Calculated properties

r²SCAN+U run on Na2NiCl4 (Cmmm) finished: volume per atom = 23.3 Å3/atom
PBE run on Fe2CoNi (I4/mmm) finished: volume per atom = 11.4 Å3/atom